Hf₂Sb₃Te (Pnnm, #58)
functional: r2SCAN+rVV10
width of the hyperbolic range of photon energy: 0.00 eV
chroma C*: 1
lightness L*: 75
redness a*: 1
yellowness b*: -1
least plasma energy over polarisations: 1.67 eV

L10 MnPd
functional: DFT-r2SCAN
share of the positive part of the expansion at 300 K that modes with a negative Grüneisen parameter cancel, by r2SCAN: 0.00 %
mean linear thermal expansion at 300 K in the full quasi-harmonic approximation by r2SCAN: 13.7 10⁻⁶/K

CaYSi₂ (Pmmn, #59)
functional: r2SCAN+rVV10
formation energy: -0.77 eV/atom

PdSn₄ (Ccce, #68)
functional: optB86b-vdW
density: 7.98 g/cm³
energy above competing phases: -10 meV/atom
states at Fermi level: 0.35 per eV per atom

La3NiCl3 (I4132)
functional: r2SCAN+rVV10
magnetic moment: 0.00 μB/atom

Co₃Ni₁₃ (Amm2, #38), (111) face
functional: r2SCAN+rVV10
surface energy: 2.65 J/m2

PtSiSb (Pbca, #61)
functional: DFT-HSE06
complexity factor of the electrons in HSE06: 2.5
electron mass in HSE06, in the lightest direction: 0.35 mₑ
electron mass in HSE06, in the heaviest direction: 2.10 mₑ
least vertical distance from the electrons' band to the next, near its edge, in HSE06: 0.00 eV
assured complexity factor of the electrons in HSE06: 2.5
assured density-of-states mass of the electrons in HSE06: 1.13 mₑ

Ni₃₄Mn₃O₄₀ (I4/mmm, #139)
functional: r2SCAN+U
volume: 9.4 Å³/atom

NiVO₃ (P1̄, #2)
functional: r2SCAN+U, with HSE06's ε∞
highest vibration at Γ, with the longitudinal shift: 835 cm⁻¹
largest principal refractive index: 2.53

α-ThC2 (C2/c)
functional: DFT-r2SCAN
bulk modulus: 124 GPa

La2Al2Sn3 (C2/m)
functional: DFT-r2SCAN
volume: 28.1 Å³/atom

Cu₂ZnSiSe₂S₂ (Pc, #7)
functional: DFT-HSE06
computed band gap: 2.52 eV